{"formula": "Y3RhAl3Sn2", "sg": "P31m, No. 157", "case": "neutral yttrium self-interstitial (Y_{i}), calculated in a cell of 27 atoms", "xc": "DFT-r2SCAN", "remark": "doubtful: a label or description may not fit the structure that was computed", "electronic density of states near the Fermi level (within about 0.4 eV) [states/eV per atom]": 0.453}
{"formula": "NbPt9Ga2", "sg": "P4/mmm, No. 123", "xc": "r2SCAN+SOC", "electronic density of states near the Fermi level (within about 0.4 eV) [states/eV per atom]": 0.428}